Simulation summary

compound & symmetry & functional & remark & energy relative to the composition-weighted average of Fe2AgAl3 and Mn2AgAl3 in their P4/mmm forms [meV/atom] \\
\hline
AgAl3FeMn & No. 139 & LDA & doubtful: it includes the strain energy of another functional's geometry & 10.42 \\